We ran DFT-r2SCAN on ScPt₂Au (I4/mmm) and found that its product of resistivity and electron mean free path along the least favourable axis is 16.9 ×10⁻¹⁶ Ω m².
When MoNiPt₂ (I4/mmm) is calculated with DFT-r2SCAN, the product of resistivity and electron mean free path along the least favourable axis is 13.8 ×10⁻¹⁶ Ω m² and the spin polarisation of the current is 6 %.
We ran DFT-r2SCAN on Ti₄TaBi (P1̄) and found that its product of resistivity and electron mean free path along the least favourable axis is 37.1 ×10⁻¹⁶ Ω m² and its spin polarisation of the current is 28 %.
When Ba₂In₆Sn (P3̄m1) is calculated with DFT-r2SCAN, the product of resistivity and electron mean free path along the least favourable axis is 36.7 ×10⁻¹⁶ Ω m².
We ran DFT-r2SCAN on Y₃Zn₉Ge₂ (Immm) and found that its product of resistivity and electron mean free path along the least favourable axis is 26.4 ×10⁻¹⁶ Ω m².
We ran DFT-r2SCAN on Ta₅NbMn₄ (P4/mmm) and found that its product of resistivity and electron mean free path along the least favourable axis is 25.3 ×10⁻¹⁶ Ω m².
When MnCrS₄ (C2/m) is calculated with r2SCAN+rVV10, the product of resistivity and electron mean free path along the least favourable axis is 43.0 ×10⁻¹⁶ Ω m² and the spin polarisation of the current is 58 %.
When InNbTe₂ (P6̄m2) is calculated with r2SCAN+rVV10, the product of resistivity and electron mean free path along the least favourable axis is 37.1 ×10⁻¹⁶ Ω m².
We ran DFT-r2SCAN on Co₅Ir₃ (C2/c) and found that its product of resistivity and electron mean free path along the least favourable axis is 14.6 ×10⁻¹⁶ Ω m² and its spin polarisation of the current is -41 %.
We ran DFT-r2SCAN on FeCo₄ (R3̄m) and found that its product of resistivity and electron mean free path along the least favourable axis is 7.64 ×10⁻¹⁶ Ω m² and its spin polarisation of the current is 68 %.
When TiAg₉ (C2/m) is calculated with DFT-r2SCAN, the product of resistivity and electron mean free path along the least favourable axis is 24.5 ×10⁻¹⁶ Ω m².
When BaSi₆ (Cmcm) is calculated with DFT-r2SCAN, the product of resistivity and electron mean free path along the least favourable axis is 46.1 ×10⁻¹⁶ Ω m².
When HfBeB (P6̄m2) is calculated with DFT-r2SCAN, the product of resistivity and electron mean free path along the least favourable axis is 10.3 ×10⁻¹⁶ Ω m².
We ran DFT-r2SCAN on MoNi2Rh (Pmm2) and found that its product of resistivity and electron mean free path along the least favourable axis is 17.0 ×10⁻¹⁶ Ω m².
When Sc₂FeCoGa₄ (Pm) is calculated with DFT-r2SCAN, the product of resistivity and electron mean free path along the least favourable axis is 79.0 ×10⁻¹⁶ Ω m².
We ran r2SCAN+rVV10 on LaPtSb (P6₃/mmc) and found that its product of resistivity and electron mean free path along the least favourable axis is 126 ×10⁻¹⁶ Ω m².